DFT (r2SCAN) run on amorphous InGaZnO4 generated with a cooling rate of 3 K/ps, H atom (of a hydroxyl; nearest O at 0.962 and 2.29 Å; its O has Zn at 1.99 Å (which has 4 O), In at 2.32 Å (6 O)) at interstitial H (charge -1; as a hydroxyl; nearest metals Zn at 2.5 Å, Ga at 2.7 Å, Ga at 2.8 Å, Zn at 2.8 Å and In at 2.9 Å) (remark: such values missed their lab check, which had only other elements; a learned potential made the glass; metals trap two of the electrons, and in HSE06 such forms are almost never as stable as charge +1) finished: ²H quadrupolar coupling constant (C_Q) = 0.311 MHz, ηQ = 0.01
DFT (r2SCAN) run on amorphous gallium zinc oxide with an atomic Ga:Zn ratio of 1:2, H atom (neighbours Ga at 1.68 Å (which has 3 O), Zn at 1.71 Å (3 O); nearest O at 2.71 and 2.84 Å) at an O vacancy holding one H (charge -1; as H on metal; the missing O was bonded to 2 Ga and 1 Zn; nearest metals Zn at 1.6 Å, Ga at 1.8 Å, Zn at 3.0 Å, Ga at 3.2 Å and Zn at 3.3 Å) (remark: such values missed their lab check, which had only other elements; a learned potential made the glass; metals trap two of the electrons, and in HSE06 such forms are almost never as stable as charge +1) finished: ²H quadrupolar coupling constant (C_Q) = 0.080 MHz, ηQ = 0.13
HSE06 on r²SCAN geometries run on amorphous In-Ga-Zn oxide (In:Ga:Zn = 2:1:2), H atom (of a hydroxyl; nearest O at 0.983 and 1.79 Å; its O has Zn at 1.97 Å (which has 5 O), In at 2.25 Å (6 O)) at interstitial H (charge +1; as a hydroxyl; nearest metals Ga at 2.3 Å, Zn at 2.5 Å, In at 2.5 Å, Ga at 2.6 Å and Zn at 2.9 Å) (remark: such values missed their lab check, which had only other elements; a learned potential made the glass) finished: ²H quadrupolar coupling constant (C_Q) = 0.237 MHz, ηQ = 0.07
HSE06 on r²SCAN geometries run on a-InGaZnO (In:Ga:Zn = 1:1:4), H atom (of a hydroxyl; nearest O at 0.974 and 1.87 Å; its O has Zn at 2.01 Å (which has 4 O), In at 2.19 Å (6 O), Zn at 2.28 Å (5 O)) at an O vacancy holding two H (charge +2; as one H on metal and a hydroxyl; the missing O was bonded to 2 Ga and 1 Zn; nearest metals Ga at 1.8 Å, Zn at 1.9 Å, Ga at 2.0 Å, Ga at 3.2 Å and Ga at 3.4 Å) (remark: such values missed their lab check, which had only other elements; a learned potential made the glass) finished: ²H quadrupolar coupling constant (C_Q) = 0.262 MHz, ηQ = 0.04
DFT (r2SCAN) run on a-InGaZnO (In:Ga:Zn = 2:1:1), H atom (of a hydroxyl; nearest O at 1.004 and 1.69 Å; its O has Ga at 1.87 Å (which has 4 O), Ga at 1.92 Å (5 O)) at an O vacancy holding two H (charge +2; as one H on metal and a hydroxyl; the missing O was bonded to 2 Ga and 1 Zn; nearest metals Ga at 1.8 Å, Ga at 1.9 Å, Zn at 2.1 Å, Ga at 2.5 Å and Ga at 3.7 Å) (remark: such values missed their lab check, which had only other elements; a learned potential made the glass) finished: ²H quadrupolar coupling constant (C_Q) = 0.187 MHz, ηQ = 0.09
LAK on r²SCAN geometries run on a-InGaZnO (In:Ga:Zn = 2:2:1), H atom (neighbours Ga at 1.58 Å (which has 3 O); nearest O at 2.57 and 2.71 Å) at interstitial H (charge -1; as H on metal; nearest metals Ga at 1.6 Å, In at 2.5 Å, Zn at 3.3 Å, Zn at 3.3 Å and In at 3.3 Å) (remark: such values missed their lab check, which had only other elements; a learned potential made the glass; usually not the lowest form at this charge) finished: ²H quadrupolar coupling constant (C_Q) = 0.080 MHz, ηQ = 0.05
DFT (r2SCAN) run on amorphous Ga-Zn oxide (Ga:Zn = 5:1), H atom (of a hydroxyl; nearest O at 0.969 and 2.11 Å; its O has Zn at 1.98 Å (which has 5 O), Ga at 2.11 Å (5 O), Ga at 2.18 Å (5 O)) at interstitial H (charge +1; as a hydroxyl; nearest metals Ga at 2.4 Å, Zn at 2.4 Å, Ga at 2.6 Å, Ga at 3.1 Å and Ga at 3.2 Å) (remark: such values missed their lab check, which had only other elements; a learned potential made the glass) finished: ²H quadrupolar coupling constant (C_Q) = 0.287 MHz, ηQ = 0.04
DFT (r2SCAN) run on amorphous indium zinc oxide with an atomic In:Zn ratio of 2:1, H atom (neighbours Zn at 1.66 Å (which has 3 O), In at 1.96 Å (4 O); nearest O at 2.45 and 2.47 Å) at interstitial H (charge -1; as H on metal; nearest metals Zn at 1.7 Å, In at 2.0 Å, Zn at 2.7 Å, In at 2.8 Å and In at 3.2 Å) (remark: such values missed their lab check, which had only other elements; a learned potential made the glass; usually not the lowest form at this charge) finished: ²H quadrupolar coupling constant (C_Q) = 0.053 MHz, ηQ = 0.44
HSE06 on r²SCAN geometries run on a-InGaZnO (In:Ga:Zn = 5:1:3), H atom (neighbours Zn at 1.66 Å (which has 4 O), Ga at 1.70 Å (4 O); nearest O at 2.38 and 2.48 Å) at interstitial H (charge -1; as H on metal; nearest metals Zn at 1.7 Å, Ga at 1.7 Å, Zn at 2.8 Å, Zn at 2.9 Å and Ga at 3.1 Å) (remark: such values missed their lab check, which had only other elements; a learned potential made the glass; usually not the lowest form at this charge; includes a lasting rearrangement of the glass) finished: ²H quadrupolar coupling constant (C_Q) = 0.074 MHz, ηQ = 0.34
LAK on r²SCAN geometries run on amorphous In-Ga-Zn oxide (In:Ga:Zn = 5:1:6), H atom (of a hydroxyl; nearest O at 0.973 and 2.14 Å; its O has In at 2.15 Å (which has 5 O), In at 2.20 Å (6 O), Zn at 2.27 Å (5 O)) at interstitial H (charge +1; as a hydroxyl; nearest metals Zn at 2.3 Å, In at 2.4 Å, In at 2.5 Å, Zn at 2.6 Å and In at 3.0 Å) (remark: such values missed their lab check, which had only other elements; a learned potential made the glass) finished: ²H quadrupolar coupling constant (C_Q) = 0.271 MHz, ηQ = 0.02
DFT (r2SCAN) run on amorphous indium zinc oxide with an atomic In:Zn ratio of 1:1, H atom (of a hydroxyl; nearest O at 1.005 and 1.72 Å; its O has In at 2.09 Å (which has 5 O), Zn at 2.21 Å (5 O), In at 2.24 Å (6 O)) at interstitial H (charge +1; as a hydroxyl; nearest metals In at 2.5 Å, In at 2.7 Å, In at 2.7 Å, Zn at 2.8 Å and Zn at 2.9 Å) (remark: such values missed their lab check, which had only other elements; a learned potential made the glass; includes a lasting rearrangement of the glass) finished: ²H quadrupolar coupling constant (C_Q) = 0.185 MHz, ηQ = 0.12
HSE06 on r²SCAN geometries run on amorphous indium zinc oxide with an atomic In:Zn ratio of 1:2, H atom (of a hydroxyl; nearest O at 0.969 and 2.71 Å; its O has Zn at 1.99 Å (which has 4 O), Zn at 2.04 Å (4 O), Zn at 2.06 Å (4 O)) at interstitial H (charge -1; as a hydroxyl; nearest metals Zn at 2.5 Å, Zn at 2.5 Å, In at 2.5 Å, Zn at 2.6 Å and Zn at 2.8 Å) (remark: such values missed their lab check, which had only other elements; a learned potential made the glass; metals trap two of the electrons, and in HSE06 such forms are almost never as stable as charge +1) finished: ²H quadrupolar coupling constant (C_Q) = 0.293 MHz, ηQ = 0.04
DFT (r2SCAN) run on a-InGaZnO (In:Ga:Zn = 1:3:2), H atom (neighbours Zn at 1.66 Å (which has 3 O), Zn at 1.67 Å (3 O); nearest O at 2.57 and 2.63 Å) at interstitial H (charge -1; as H on metal; nearest metals Zn at 1.7 Å, Zn at 1.7 Å, Ga at 2.8 Å, Ga at 3.0 Å and Ga at 3.4 Å) (remark: such values missed their lab check, which had only other elements; a learned potential made the glass; usually not the lowest form at this charge) finished: ²H quadrupolar coupling constant (C_Q) = 0.074 MHz, ηQ = 0.20
HSE06 on r²SCAN geometries run on amorphous In2O3, H atom (neighbours In at 1.90 Å (which has 5 O), In at 2.07 Å (5 O), In at 2.35 Å (5 O); nearest O at 2.79 and 2.80 Å) at an O vacancy holding two H (charge 0; as two H on metals; the missing O was bonded to 4 In; nearest metals In at 2.0 Å, In at 2.2 Å, In at 2.3 Å, In at 2.6 Å and In at 3.7 Å) (remark: such values missed their lab check, which had only other elements; a learned potential made the glass) finished: ²H quadrupolar coupling constant (C_Q) = 0.052 MHz, ηQ = 0.24
DFT (r2SCAN) run on amorphous In-Ga oxide (In:Ga = 1:1), H atom (of a hydroxyl; nearest O at 0.980 and 1.90 Å; its O has In at 2.23 Å (which has 5 O), In at 2.27 Å (6 O), In at 2.43 Å (6 O)) at an O vacancy holding two H (charge +2; as one H on metal and a hydroxyl; the missing O was bonded to 2 In and 1 Ga; nearest metals Ga at 1.9 Å, In at 2.3 Å, In at 2.3 Å, Ga at 3.6 Å and In at 3.7 Å) (remark: such values missed their lab check, which had only other elements; a learned potential made the glass) finished: ²H quadrupolar coupling constant (C_Q) = 0.250 MHz, ηQ = 0.06
LAK on r²SCAN geometries run on a-InGaZnO (In:Ga:Zn = 2:1:3), H atom (neighbours Zn at 1.74 Å (which has 3 O), In at 1.79 Å (4 O); nearest O at 2.54 and 2.85 Å) at an O vacancy holding one H (charge +1; as H on metal; the missing O was bonded to 2 In and 2 Zn; nearest metals In at 1.9 Å, Zn at 1.9 Å, In at 2.4 Å, Zn at 2.4 Å and Zn at 3.7 Å) (remark: such values missed their lab check, which had only other elements; a learned potential made the glass) finished: ²H quadrupolar coupling constant (C_Q) = 0.064 MHz, ηQ = 0.33
DFT (r2SCAN) run on a-InGaZnO (In:Ga:Zn = 1:1:2), H atom (neighbours Ga at 1.56 Å (which has 3 O), Zn at 1.93 Å (4 O); nearest O at 2.23 and 2.34 Å) at interstitial H (charge -1; as H on metal; nearest metals Ga at 1.6 Å, Zn at 1.9 Å, Zn at 2.3 Å, In at 3.0 Å and Zn at 3.2 Å) (remark: such values missed their lab check, which had only other elements; a learned potential made the glass; usually not the lowest form at this charge; includes a lasting rearrangement of the glass) finished: ²H quadrupolar coupling constant (C_Q) = 0.084 MHz, ηQ = 0.06
DFT (r2SCAN) run on amorphous Ga2O3, H atom (neighbours Ga at 1.56 Å (which has 3 O), Ga at 1.97 Å (4 O); nearest O at 2.19 and 2.55 Å) at an O vacancy holding two H (charge 0; as two H on metals; the missing O was bonded to 4 Ga; nearest metals Ga at 1.8 Å, Ga at 2.1 Å, Ga at 2.2 Å, Ga at 2.3 Å and Ga at 3.2 Å) (remark: such values missed their lab check, which had only other elements; a learned potential made the glass) finished: ²H quadrupolar coupling constant (C_Q) = 0.082 MHz, ηQ = 0.30
DFT (r2SCAN) run on a-InGaZnO (In:Ga:Zn = 4:2:3), H atom (neighbours In at 1.75 Å (which has 4 O), In at 2.09 Å (5 O); nearest O at 2.41 and 2.52 Å) at interstitial H (charge -1; as H on metal; nearest metals In at 1.7 Å, In at 2.1 Å, Zn at 2.9 Å, Ga at 3.0 Å and In at 3.1 Å) (remark: such values missed their lab check, which had only other elements; a learned potential made the glass; usually not the lowest form at this charge) finished: ²H quadrupolar coupling constant (C_Q) = 0.067 MHz, ηQ = 0.14
HSE06 on r²SCAN geometries run on a-InGaZnO (In:Ga:Zn = 4:1:1), H atom (neighbours Zn at 1.76 Å (which has 4 O), In at 2.07 Å (5 O), In at 2.07 Å (5 O); nearest O at 2.58 and 2.72 Å) at an O vacancy holding one H (charge -1; as H on metal; the missing O was bonded to 3 In and 1 Zn; nearest metals Zn at 1.6 Å, In at 2.1 Å, In at 2.2 Å, In at 3.6 Å and In at 3.7 Å) (remark: such values missed their lab check, which had only other elements; a learned potential made the glass; it may ionize in a larger cell; metals trap two of the electrons, and in HSE06 such forms are almost never as stable as charge +1; includes a lasting rearrangement of the glass) finished: ²H quadrupolar coupling constant (C_Q) = -0.029 MHz, ηQ = 0.65
HSE06 on r²SCAN geometries run on amorphous indium gallium oxide with an atomic In:Ga ratio of 1:2, H atom (neighbours Ga at 1.72 Å (which has 4 O), Ga at 1.82 Å (4 O); nearest O at 2.31 and 2.41 Å) at an O vacancy holding one H (charge +1; as H on metal; the missing O was bonded to 4 Ga; nearest metals Ga at 1.8 Å, Ga at 2.0 Å, Ga at 2.2 Å, Ga at 2.2 Å and Ga at 3.3 Å) (remark: such values missed their lab check, which had only other elements; a learned potential made the glass) finished: ²H quadrupolar coupling constant (C_Q) = -0.041 MHz, ηQ = 0.60
HSE06 on r²SCAN geometries run on amorphous indium zinc oxide with an atomic In:Zn ratio of 1:3, H atom (of a hydroxyl; nearest O at 0.993 and 1.64 Å; its O has Zn at 2.02 Å (which has 4 O), In at 2.23 Å (6 O), In at 2.50 Å (6 O)) at interstitial H (charge +1; as a hydroxyl; nearest metals Zn at 2.1 Å, Zn at 2.4 Å, In at 2.6 Å, In at 2.7 Å and Zn at 2.7 Å) (remark: such values missed their lab check, which had only other elements; a learned potential made the glass; includes a lasting rearrangement of the glass) finished: ²H quadrupolar coupling constant (C_Q) = 0.202 MHz, ηQ = 0.04